Calculated properties

PtSnO4 (No. 43)
functional: DFT (PBEsol)
remark: doubtful
mean high-frequency relative permittivity: 7.726
directionally averaged long-wavelength refractive index: 2.780

InRb3P2 (No. 72)
functional: DFT (r2SCAN)
remark: doubtful
mean high-frequency relative permittivity: 5.928
directionally averaged long-wavelength refractive index: 2.435

CdS (No. 186), at p = 6 GPa
functional: DFT (PBEsol)
remark: doubtful
mean high-frequency relative permittivity: 6.315
directionally averaged long-wavelength refractive index: 2.513
measured: CdS (wurtzite, P63mc) at ambient pressure: electronic permittivity 5.2 (averaged), refractive index 2.529

TlCaCsF4 (No. 107)
functional: AK13
mean high-frequency relative permittivity: 2.347
directionally averaged long-wavelength refractive index: 1.532
Δn (ne − no): 0.013

Zn2CdMgTe4 (No. 111)
functional: DFT (PBEsol)
remark: doubtful
mean high-frequency relative permittivity: 8.045
directionally averaged long-wavelength refractive index: 2.836

ordered LiTe0.75S0.25 (No. 1)
functional: DFT (r2SCAN)
remark: doubtful
mean high-frequency relative permittivity: 9.369
directionally averaged long-wavelength refractive index: 3.061

Be2CsCl5 (No. 5)
functional: DFT (r2SCAN)
mean high-frequency relative permittivity: 2.603
directionally averaged long-wavelength refractive index: 1.613

ZnK2SiTe4 (No. 121)
functional: DFT (PBEsol)
remark: doubtful
mean high-frequency relative permittivity: 7.578
directionally averaged long-wavelength refractive index: 2.753